## O8Pb2Si2Th [P3, trigonal]
HSE06 results
calculated band gap: 4.02 eV

## O4PbRa2 [I4/mmm, tetragonal]
r2SCAN results
calculated band gap: 1.55 eV

## As2Cs2FeNa [Ibam, orthorhombic]
r2SCAN results
calculated band gap: 0.90 eV

## KLi2P [R-3m]
r²SCAN+rVV10 results
calculated band gap: 1.05 eV